{"compound": "Mg₅Au₂Ga₅", "space_group": "C2/m", "method": "DFT-r2SCAN", "number of electrons in occupied 5d states per Au atom": 9.6, "barycentre of the filled part of the Au 5d band referenced to the Fermi energy [eV]": -5.62, "number of electrons in occupied 4s states per Ga atom": 1.4, "barycentre of the filled part of the Ga 4s band referenced to the Fermi energy [eV]": -6.53, "number of electrons in occupied 4p states per Ga atom": 2.9, "barycentre of the filled part of the Ga 4p band referenced to the Fermi energy [eV]": -3.23}
{"compound": "La₄GaTe₃", "space_group": "P2/c", "method": "r²SCAN+rVV10", "number of electrons in occupied 4p states per Ga atom": 2.3, "barycentre of the filled part of the Ga 4p band referenced to the Fermi energy [eV]": -0.77, "number of electrons in occupied 5s states per Te atom": 1.6, "barycentre of the filled part of the Te 5s band referenced to the Fermi energy [eV]": -11.94, "number of electrons in occupied 5p states per Te atom": 4.4, "barycentre of the filled part of the Te 5p band referenced to the Fermi energy [eV]": -3.66}
{"compound": "RbKReBr₆", "space_group": "P3̄1c", "method": "r²SCAN+rVV10", "number of electrons in occupied 4p states per Br atom": 5.4, "occupied Br 4p band center relative to the valence band maximum [eV]": -2.06}
{"compound": "SrCu₂F₈", "space_group": "I4̄", "method": "DFT-r2SCAN", "number of electrons in occupied 3d states per Cu atom": 8.8, "occupied Cu 3d band center relative to the valence band maximum [eV]": -2.11, "number of electrons in occupied 2p states per F atom": 5.6, "occupied F 2p band center relative to the valence band maximum [eV]": -2.09}